SCAN gives CuAuBr2 (R-3m) (remark: doubtful: it includes the strain energy of another functional's geometry) a formation energy per atom of 0.0 eV atom⁻¹.